Calculated properties

r²SCAN+rVV10 run on YbSiBr6 (space group R-3) finished: total magnetic moment per atom = 0.00 Bohr magnetons per atom
r²SCAN+rVV10 run on Au2SbSe3 (space group Pbcm) finished: total magnetic moment per atom = 0.00 Bohr magnetons per atom
r²SCAN+rVV10 run on MnGaAlTe3Se (space group P2) finished: total magnetic moment per atom = 0.00 Bohr magnetons per atom
DFT-r2SCAN run on CoPd2Au4Zn5 (space group P4/mmm) finished: total magnetic moment per atom = 0.00 Bohr magnetons per atom
DFT-r2SCAN run on BaCr2SnS5 (space group P21/c) finished: total magnetic moment per atom = 0.00 Bohr magnetons per atom
r²SCAN+rVV10 run on Hf3MoAs6 (space group Pmc21) finished: total magnetic moment per atom = 0.00 Bohr magnetons per atom
r²SCAN+U run on Mg4V3O7 (space group C2/m) finished: total magnetic moment per atom = 0.00 Bohr magnetons per atom
DFT-r2SCAN run on Fe13V8O32 (space group C2/m) finished: total magnetic moment per atom = 0.07 Bohr magnetons per atom
r²SCAN+rVV10 run on ordered RhAs0.8P0.2 (space group P4/mmm) finished: total magnetic moment per atom = 0.00 Bohr magnetons per atom
DFT-r2SCAN run on Nb7Mn4Pd2 (space group C2/m) finished: total magnetic moment per atom = 0.00 Bohr magnetons per atom
DFT-r2SCAN run on Li6TiSi (space group P-4m2) finished: total magnetic moment per atom = 0.00 Bohr magnetons per atom
DFT-r2SCAN run on Zr3GeO8 (space group I-42m) finished: total magnetic moment per atom = 0.00 Bohr magnetons per atom
DFT-r2SCAN run on CuZnGaS3 (space group C2221) finished: total magnetic moment per atom = 0.00 Bohr magnetons per atom
DFT-r2SCAN run on calcia (space group F-43m) finished: total magnetic moment per atom = 0.00 Bohr magnetons per atom
r²SCAN+rVV10 run on RbZnSb (space group P-6m2) finished: total magnetic moment per atom = 0.00 Bohr magnetons per atom
DFT-HSE06 run on CaMgAsI (space group P-3m1) finished: total magnetic moment per atom = 0.00 Bohr magnetons per atom
r²SCAN+D4 run on TiHg2 (space group P6/mmm) finished: total magnetic moment per atom = 0.00 Bohr magnetons per atom
DFT-r2SCAN run on Y2Si5 (space group R-3m) finished: total magnetic moment per atom = 0.00 Bohr magnetons per atom
r²SCAN+U run on Fe3MoO6 (space group R3) (remark: the magnetic order is undecided) finished: total magnetic moment per atom = 0.00 Bohr magnetons per atom
DFT-r2SCAN run on TiIrO4 (space group P-3m1) (remark: the magnetic order is undecided) finished: total magnetic moment per atom = 0.03 Bohr magnetons per atom
DFT-r2SCAN run on BaAuInO4 (space group P21/c) finished: total magnetic moment per atom = 0.00 Bohr magnetons per atom
DFT-r2SCAN run on Ba3Fe4Ru2Ge6 (space group I4/mmm) finished: total magnetic moment per atom = 0.00 Bohr magnetons per atom
DFT-r2SCAN run on magnesium metaborate (space group P-42m) finished: total magnetic moment per atom = 0.00 Bohr magnetons per atom
r²SCAN+U+rVV10 run on MnFe2O4 (space group R3m) finished: total magnetic moment per atom = 0.00 Bohr magnetons per atom [observed: MnFe2O4 (spinel, Fd-3m): saturation moment per atom = 0.714 μB (0 K)]
rev-vdW-DF2 run on C42H22O2N6S8 (space group P-1) finished: total magnetic moment per atom = 0.00 Bohr magnetons per atom
DFT-r2SCAN run on filled skutterudite CaFe4As12 finished: total magnetic moment per atom = 0.00 Bohr magnetons per atom
r²SCAN+rVV10 run on CSb7 (space group C2/m) finished: total magnetic moment per atom = 0.00 Bohr magnetons per atom
DFT-r2SCAN run on ZrTiVMnGe2 (space group Pmc21) finished: total magnetic moment per atom = 0.15 Bohr magnetons per atom
DFT-r2SCAN run on Al17O21N3 (space group P1) finished: total magnetic moment per atom = 0.00 Bohr magnetons per atom
r²SCAN+rVV10 run on Cs2AgBi (space group Cmcm) finished: total magnetic moment per atom = 0.00 Bohr magnetons per atom
HSEsol run on Fr2AgInBr6 (space group Fm-3m) finished: total magnetic moment per atom = 0.00 Bohr magnetons per atom
r²SCAN+rVV10 run on BiScSe3 (space group R3m) finished: total magnetic moment per atom = 0.00 Bohr magnetons per atom